Computed values

Calculations on SiF<sub>2</sub> on an unpassivated Ge(100) wafer surface, p(2×2) with buckled dimers (coverage 0.78 per nm², intact) with r²SCAN+rVV10 yield a d<sub>min</sub>(Si_ads-Ge_surf) of 2.44 Å and a largest Si-F bond length change, adsorbed minus free molecule of -0.009 Å.